Simulation summary

1. Co3Pd2 in P-3m1: EAM (force field) (remark: without LO-TO splitting) ω_max(Γ) 312 cm-1